[r2SCAN+rVV10] Y2MoO6 in Ccce, No. 68: net magnetization = 0.00 Bohr magnetons per atom
[a learned potential, harmonic, on a structure that the potential relaxed and DFT didn't] SmCoSi2 in Cmcm, No. 63: MLIP-predicted lowest ω_opt(Γ) (< 0 if imaginary) = 61 cm^-1, maximum phonon frequency at Γ from a machine-learned interatomic potential (no NAC) = 419 cm^-1, phonon ω_min over cell-doubling q (ML potential, < 0 if imaginary) = 60 cm^-1, most negative phonon frequency (MLIP, 0 if no imaginary modes) = 0 cm^-1, highest phonon frequency from a machine-learned interatomic potential = 419 cm^-1, average vibrational frequency calculated with a machine-learned force field = 218 cm^-1
[r2SCAN+U] Mn2FeOsO6 in R3, No. 146: mean atomic volume = 10.8 Å^3/atom
[DFT (r2SCAN)] Sc4TiMn2Ni in R-3m, No. 166: max. atomic moment = 3.29 μB, magnetic polarization J = 0.28 T, magnitude of the spin polarisation P at the Fermi energy = 14 %, magnetic energy difference ΔE = E_other − EFM (lowest-energy other order) = 9 meV per magnetic atom